Calculated properties

Crystal & Case & Method & Remark & Zn 2p core-level binding energy shift relative to the Zn average in the defect-free film [eV] \\
\hline
InGaZnO$_4$ quenched into the amorphous state at 270 K ps⁻¹ & Zn atom (neighbours O at 1.86, 1.90 and 2.00 Å; nearest metal Ga at 3.03 Å; 2.63 Å from the defect) at interstitial H (charge +1; as a hydroxyl; nearest metals Zn at 2.4 Å, Zn at 2.6 Å, In at 2.7 Å, Ga at 3.0 Å and In at 3.0 Å) & r²SCAN ΔSCF & not checked against measurements; a learned potential made the glass; includes a lasting rearrangement of the glass; without the cell's charged background, about 0.2 eV higher per unit of positive charge & 0.41 \\